## TaW (space group Cmmm)
SevenNet-l3i5 (machine-learned potential) results
volume per atom: 17.1 Å³/atom

## monoclinic Ru4GeSi3 (space group Pm)
SevenNet-l3i5 (machine-learned potential) results
volume per atom: 14.2 Å³/atom

## tetragonal NbCo2Pt (space group P4/mmm), +1% [110] uniaxial strain
DFT (PBEsol) results
volume per atom: 12.9 Å³/atom

## tetragonal Ca2FeSnO6 (space group P4/mmm)
DFT (PBEsol) results
volume per atom: 11.8 Å³/atom